Simulation summary

Formula & Symmetry & Theory & Remark & Highest phonon wavenumber at q = 0 (without LO–TO splitting) [cm⁻¹] \\
\hline
ZnGa4P4S & Imm2 & r²SCAN & without LO-TO splitting & 392 \\